Calculated properties

Within DFT (PBE), GaAlPSb (P3m1) is found to have a lowest Γ-point phonon frequency excluding acoustic modes (imaginary reported as negative) of 53.25 cm^-1.